{"compound": "monoclinic ZnCd2Mg2S5(010)", "space_group": "Cm, No. 8", "system": "6.0 Å film", "method": "r2SCAN", "calculated band gap [eV]": 2.9}
{"compound": "orthorhombic SrGeOSe2(100)", "space_group": "P212121, No. 19", "system": "7.0 Å film", "method": "r²SCAN+rVV10", "surface energy [J/m2]": 0.6}
{"compound": "Pt2B", "space_group": "P63/mmc", "system": "Ti substituting for Pt, 1 in 16", "method": "optB88-vdW", "density of states within about 0.4 eV of the Fermi level [states/eV per atom]": 0.507}
{"compound": "rhombohedral InAg4(10-11)", "space_group": "R-3m, No. 166", "system": "5.1 Å film", "method": "HSEsol", "remark": "doubtful: it includes the strain energy of another functional's geometry", "surface energy [J/m2]": 0.8}
{"compound": "trigonal HfP2O6Cl2", "space_group": "P-3m1, No. 164", "method": "SevenNet-0+D3(BJ) (machine-learned potential)", "volume [Å³/atom]": 16}
{"compound": "rhombohedral NiV3Ta2", "space_group": "R-3m, No. 166", "method": "HISS", "density of states within about 0.4 eV of the Fermi level [states/eV per atom]": 0.785}
{"compound": "BaSiSe3", "space_group": "C2/m", "system": "As substituting for Se (3-fold site), 8.33% As", "method": "PBEsol", "net spin moment of the cell [μB]": 1, "largest spin moment on one atom [μB]": 0.292}
{"compound": "tetragonal Pd2Zr", "space_group": "I4/mmm, No. 139", "system": "neutral zirconium-on-palladium antisite (ZrPd), 27-atom cell, Zr-rich", "method": "r²SCAN+SOC", "remark": "doubtful: it includes the strain energy of another functional's geometry", "formation energy [eV]": 0.4}
{"compound": "orthorhombic Pt2Y7Se2", "space_group": "Imm2, No. 44", "method": "r²SCAN+SOC", "density of states within about 0.4 eV of the Fermi level [states/eV per atom]": 0.733}
{"compound": "hexagonal AlCu2Hf", "space_group": "P63/mmc, No. 194", "system": "silicon-on-aluminum substitution (SiAl), 1 in 8", "method": "vdW-DF3-opt1", "remark": "doubtful: it includes the strain energy of another functional's geometry", "substitution energy [eV]": 0.0}
{"compound": "beta1-trinickel silicide", "system": "indium-on-nickel substitution (InNi), 1 in 24", "method": "HSEsol", "density of states within about 0.4 eV of the Fermi level [states/eV per atom]": 0.267}
{"compound": "rutile GeO2", "space_group": "P42/mnm", "system": "Nb substituting for Ge, 1 in 8", "measured": "undoped GeO2 (rutile, P42/mnm): band gap 4.6 eV", "method": "HSE06", "calculated widest gap near the Fermi level [eV]": 2.131, "calculated gap between filled and empty levels [eV]": 1.281, "net spin moment of the cell [μB]": 1, "largest spin moment on one atom [μB]": 0.774}